Computed values

At the HSE06 (partly with r2SCAN force constants) + T-matrix and Boltzmann transport level, substitutional Ge on the Al site (Ge<sub>Al</sub>) in α-aluminium oxide (-1 charge state, excluding phonon scattering by free carriers, isotropic average) (remark: the same calculation in r2SCAN missed its lab check on dopants that give free carriers; the defect's scattering is probably a little low) shows a defect concentration giving Δκ<sub>L</sub>/κ<sub>L</sub>,0 = −10% at room temperature of 2.2e+19 cm^-3 and a defect concentration giving Δκ<sub>L</sub>/κ<sub>L</sub>,0 = −50% at room temperature of 4e+20 cm^-3.
According to PBEsol ΔSCF on r2SCAN+rVV10 geometries, an N atom (in C6H18HfN3; bonded to 2 C and Hf, and to Ru of the surface; one of 2 alike) of the adsorbed product of the step Hf(NMe2)4 → Hf(NMe2)3* + NMe2* on bare Ru(0001) (coverage 0.99 per nm²) (remark: not checked against measurements; the product may have lower forms) has a work-function-corrected N 1s BE shift (adsorbate-free surface Φ added) relative to N bonded to 2 C and Hf in gas-phase TDMAHf of 0.79 eV.
At the PBEsol ΔSCF on r2SCAN+rVV10 geometries level, a C atom (in C2H6N; bonded to 3 H and N; one of 2 alike) of reacted SiMe2(NMe2)2 (split into C4H12NSi (on Ge and Si) and C2H6N (on Si)) on p(2×2) asymmetric-dimer phase of clean Si<sub>0.5</sub>Ge<sub>0.5</sub>(100) (surface coverage 0.82 nm⁻²) (remark: not checked against measurements; one random arrangement of the alloy; other products may be lower) shows a C 1s CLS (ref.: C bonded to 3 H and 1 N in BDMADMS gas) of -0.71 eV.
At the PBEsol on r2SCAN geometries level, the Te vacancy at the (111) coherent twin boundary in cadmium telluride (F-43m) (rotation-type twin, total supercell charge 0) (remark: not checked against measurements; the reference site may not be converged) shows a segregation energy at the site closest to the fault plane (negative = bound) of -0.078 eV.
At the RPBE on r2SCAN geometries level, the APB on (001) in Ir<sub>3</sub>Ta (Pm-3m) (rigid-body shift (1/2)[110]) (remark: the same calculation in r2SCAN missed its lab check) shows a fault energy per unit area of 596 mJ/m².
At the HSE06-D3(BJ)//r2SCAN+rVV10 level, the reaction BCl* → B* + Cl* (decomposition of an adsorbed fragment; the group's Cl moves to a surface Si atom that is bonded to its site) bridging neighbouring atoms of two dimers in one row (Si and Si) on otherwise bare Si(001)-(2×1) (surface supercell of 2.36 nm²) (remark: r2SCAN+rVV10 missed its lab check on barriers; a state with two lone dangling bonds may have a lower, spin-polarized form; the surface rearranged as it relaxed) shows a barrier height of 1.47 eV and a reverse activation barrier E<sub>a</sub>(rev) of 1.15 eV.
According to r²SCAN, an interstitial Ta atom (Ta<sub>i</sub>) in rutile titania (remark: the guest may have taken a host atom's site) has a distance between Ta and its nearest neighbor O in the +5 charge state of 1.87 angstrom.
At the r2SCAN+rVV10 level, a substrate-free cubic CeO<sub>2</sub> film (Fm-3m fluorite phase, (110) orientation, 8 cation layers) (clean slab with optimized in-plane lattice vectors, areas as cleaved) (remark: not checked against measurements) shows an average cation Bader charge in cation layer 1 from the surface (averaged over both surfaces) of 2.31 e, an average cation Bader charge in cation layer 2 from the surface (averaged over both surfaces) of 2.38 e, an average cation Bader charge in cation layer 3 from the surface (averaged over both surfaces) of 2.38 e and an average cation Bader charge in cation layer 4 from the surface (averaged over both surfaces) of 2.38 e.
At the DD-r2SCAN level, substitutional B on the Si site (B<sub>Si</sub>) in beta-silicon nitride (most favourable atomic arrangement for each defect charge) (remark: not checked against measurements) shows a relaxation volume in charge state -1 with the Fermi level at the valence band maximum of -6.8 Å3, a relaxation volume (charge state -1, electron reservoir at the CBM) of -9.1 Å3, a dE_f/dε_∥ ((001) biaxial strain, tension positive, charge state -1, E<sub>F</sub> = E<sub>VBM</sub>) of 188 meV/%, a strain sensitivity of the defect formation energy under [100] uniaxial tensile stress, signed minimum over orientations (q = -1, Fermi level at VBM) of 51 meV/% and a strain coefficient of the formation energy (tension positive) for uniaxial loading along [100] with free lateral relaxation, most positive over orientations, charge -1, Fermi level at E<sub>V</sub> of 60 meV/%.
According to LAK on r2SCAN geometries, an O atom (bonded to 1 In and 3 Zn; 3.33 Å from the defect) at interstitial H (charge -1; as a hydroxyl; nearest metals Zn at 2.2 Å, Zn at 2.4 Å, Zn at 2.4 Å, Zn at 2.4 Å and Zn at 2.4 Å) in amorphous In-Zn oxide (In:Zn = 1:3) (remark: such values missed their lab check; a learned potential made the glass; it may ionize in a larger cell; metals trap two of the electrons, and in HSE06 such forms are almost never as stable as charge +1) has a NQCC C_Q for ¹⁷O of 1.35 MHz.
At the ωB97M-V//ωB97X-D3(BJ) level, the formation of Pt(SiH<sub>2</sub>Cl)(CH<sub>3</sub>)<sub>2</sub>Cl from Pt(CH<sub>3</sub>)<sub>2</sub> and SiH<sub>2</sub>Cl<sub>2</sub> by gas-phase oxidative addition (remark: this method missed its lab check on activation energies) shows an enthalpy of the singlet transition state for step 2 of 2 relative to the separated reactants at 298 K of -51.4 kJ mol⁻¹.
At the r²SCAN level, F on N's site next to P on N's site in wurtzite GaN (P63mc) (in its lowest form at each charge) (remark: not checked against measurements) shows a relaxation volume of the defect with charge 0 of 19.6 Å3, a slope of the defect formation energy versus biaxial strain in the (001) plane (tensile positive) for charge state 0 of -292 meV/%, a strain derivative of the defect formation energy for uniaxial stress along [100] (tensile strain positive), charge state 0, minimum over defect orientations of -165 meV/% and a highest slope of formation energy vs. tensile strain among defect orientations, uniaxial stress along [100], charge 0 of 8 meV/%.
According to RPBE, Al at the Σ9 (114)[1-10] symmetric tilt grain boundary in bcc Mo (1.19 solute atoms per nm²) (remark: the same calculation in r2SCAN missed its lab check) has a most negative segregation energy among the sites, from the most stable site in bulk Mo (negative = attractive) of -0.36 eV.
At the HSE06 on r2SCAN geometries level, an O atom (bonded to 1 In, 1 Ga and 2 Zn at 1.86 to 2.26 Å) in amorphous InGaZnO<sub>4</sub> (a-InGaZnO<sub>4</sub>) (quenched sample no. 3, free of defects) (remark: such values missed their lab check; a learned potential made the glass) shows a NQCC C_Q for ¹⁷O of -2.85 MHz.
At the r2SCAN + a Boltzmann size-effect model level, Al2CuMg (Cmcm) ((110) top surface, current along [1-10], single crystal with fully diffuse surfaces) (remark: not checked against measurements; its bulk resistivity comes from a calculation that missed its lab check) shows a resistivity of a 5 nm wide square wire at 295 K of 39.9 μΩ·cm, a resistivity of a 10 nm wide square wire at 295 K of 24.0 μΩ·cm and a resistivity of a 20 nm wide square wire at 295 K of 15.9 μΩ·cm.
At the r2SCAN+rVV10 level, the reaction H* + H* → H2(g) (recombinative desorption) at neighbouring atoms of two dimers in one row (Si-H and Si-H) on H-terminated Si(001)-(2×1) with one subsurface As atom directly below the reaction site (surface supercell of 2.36 nm²) shows a d(H–H) at the TS (bond formed) of 0.95 angstrom, a R(Si-H) in the transition-state geometry, shorter of the two bonds broken of 1.85 angstrom, a transition-state interatomic distance of the Si–H bond broken in the reaction, larger of two values of 1.85 angstrom and a lower-bound estimate of the transition structure's imaginary frequency of 616 cm-1.